Simulation summary

Crystal & Theory & Remark & Transition-state energy relative to the adsorbed reactant [eV] & Ea,app (from the gas-phase reactant) [eV] \\
\hline
dissociation of adsorbed H2 into 2 adsorbed H atoms on Rh(211) & RPBE//rev-vdW-DF2 & it probably has a faster way to split & 0.02 & -0.36 \\
loss of one Cl atom from adsorbed MoCl5 to the surface, forming MoCl4* and Cl*, on Si-terminated MoSi2(112) in the tetragonal phase & r2SCAN+rVV10//rev-vdW-DF2 & the same calculation in rev-vdW-DF2 missed its lab check; the top lies below the separated reactants or products & -0.04 & -3.79 \\